Calculated properties

1. ordered In0.4Ga0.6Sb [F222, orthorhombic], substitutional selenium impurity at the antimony site (next to 4 In and 2 Sb), site fraction 1/15: N12 (remark: doubtful: it includes the strain energy of another functional's geometry) substitutional energy -0.41 eV
2. W2IrCo [P4/mmm, tetragonal], substitutional nickel impurity at the cobalt site, site fraction 1/8: PBEsol substitutional energy -0.03 eV
3. VPt3S8 [P-3m1, trigonal], substitutional tantalum impurity at the platinum site (site 1 of 2), site fraction 1/9: r²SCAN+rVV10 substitutional energy -1.07 eV
4. Ruddlesden-Popper Sr3Mn2O7, substitutional rhenium impurity at the manganese site, site fraction 1/8: PBEsol (remark: not the ground state) substitutional energy -0.38 eV
5. CaF2-type platinum dialuminide, substitutional mercury impurity at the aluminum site, site fraction 1/16: WC (remark: doubtful: it includes the strain energy of another functional's geometry) substitutional energy 1.57 eV
6. BaAu6Si8 [R-3], Ge substituting for Si (6-fold site), 1 in 16: HSE06 substitutional energy 0.18 eV
7. YZrZn [Cmcm, orthorhombic], substitutional hafnium impurity at the zirconium site, site fraction 1/12: vdW-DF-cx (remark: doubtful: it includes the strain energy of another functional's geometry) substitutional energy 0.06 eV
8. MnFe2Si [Fm-3m], Co substituting for Fe, 1 in 16: r²SCAN (remark: doubtful) substitutional energy -0.85 eV
9. α-ThSi2-type calcium disilicide, substitutional strontium impurity at the calcium site, site fraction 1/18: SevenNet-l3i5 (machine-learned potential) substitutional energy -0.02 eV
10. KLi2As [Pmmn, orthorhombic], substitutional zinc impurity at the lithium site, site fraction 1/32: HSE06 (remark: doubtful: it includes the strain energy of another functional's geometry) substitutional energy 1.45 eV
11. 1T-silicon ditelluride, substitutional manganese impurity at the silicon site, site fraction 1/9: r²SCAN+rVV10 substitutional energy -1.41 eV
12. ZrTi2N3 [P-3m1, trigonal], substitutional phosphorus impurity at the nitrogen site (site 2 of 4), site fraction 1/24: optPBE-vdW (remark: doubtful: it includes the strain energy of another functional's geometry) substitutional energy 3.37 eV